DFT results

formula	symmetry	case	functional	remark	result
orthorhombic Ti₅Si	#65	-	HSE06	-	electronic density of states near the Fermi level (within about 0.4 eV) 0.690 states/eV per atom
triclinic MnAs₂F₁₂	#2	2D form, 1 layer thick	HSE06	-	electron affinity 4.83 eV
Ga4AlSb5	I-4m2	(100) surface, 6.5 Å film	r2SCAN	-	electron affinity 4.62 eV
rhombohedral Ti₃Co₄Cu	#166	Fe_{Co} (next to 6 Co, 3 Cu and 5 Ti), substitution level 1/16	PBEsol	-	electronic density of states near the Fermi level (within about 0.4 eV) 0.735 states/eV per atom
tetragonal Ti₃Mo₂Al	#123	-	EAM (force field)	doubtful: it relaxed to a cell whose proportions differ from the given one's by over 8%	single-crystal elastic constant C44 77.45 GPa; Hill-averaged Poisson ratio 0.318; polycrystalline P-wave velocity 5.810 km/s; aggregate shear-wave velocity VS 3.001 km/s; elastic Debye temperature θD 390.0 K
CoPtGe4	R-3m	Ga substituting for Pt, 1 in 4	r2SCAN	-	electronic density of states near the Fermi level (within about 0.4 eV) 0.348 states/eV per atom
orthorhombic NbWB	#63	-	PBEsol	-	electronic density of states near the Fermi level (within about 0.2 eV) 0.323 states/eV per atom; G_VRH 180.9 GPa; Young's modulus (Voigt–Reuss–Hill average) 451.0 GPa; Hill-averaged Poisson ratio 0.246; polycrystalline P-wave velocity 6.552 km/s; aggregate shear-wave velocity VS 3.801 km/s
rhombohedral AcOH	#166	P_{O}, substitution level 1/8	r2SCAN+rVV10	-	total spin magnetic moment of the cell 1 Bohr magnetons; maximum atom-resolved spin moment 0.491 Bohr magnetons
tetragonal Sr₂MnTeO₆	#87	-	r2SCAN+rVV10	not the ground state; doubtful	hole effective mass mh* harmonically averaged over directions 0.998 m₀
Zr3S	Cmcm	Cl substituting for S, 1 in 6	HSE06	-	electronic density of states near the Fermi level (within about 0.4 eV) 0.509 states/eV per atom
Fe4CoGa	P4/mmm	(110) surface, 8.1 Å film	HSE12s	doubtful: the cells may be in different spin or electronic states, so their differences needn't come from the stated change	electronic density of states near the Fermi level (within about 0.2 eV) 0.250 states/eV per atom; spin polarization near the Fermi level 7.14 %; maximum atom-resolved spin moment 3.417 Bohr magnetons
rhombohedral lutetium oxide (Lu₂O₃)	#167	(10-11)-oriented surface, 9.2 Å thick film	HSE03	-	ionisation energy 5.83 eV